At the HSE level, Rb$_{4}$NaMn$_{3}$Br$_{12}$ in Im$\bar{3}$m shows a largest sphere-integrated Mn moment magnitude of 4.37 μB.
According to r²SCAN, Y$_{5}$Ag$_{4}$In in P4/mmm has a reflectivity at 450 nm of 39 %, a reflectivity at 550 nm of 45 %, a reflectivity at 633 nm of 51 % and a reflectivity at 650 nm of 52 %.
According to HSE, K$_{5}$AgO$_{2}$Se in P4/mmm has a calculated energy band gap of 2.83 eV.
At the r²SCAN level, Ta$_{5}$Al$_{2}$Sn in Fmmm shows an E$_{f}$ of -0.21 eV atom⁻¹.